Task: estimate the DFT (LDA) result for rhombohedral GeSb$_3$ [R$\bar{3}$m].
Answer: bulk modulus K 43 GPa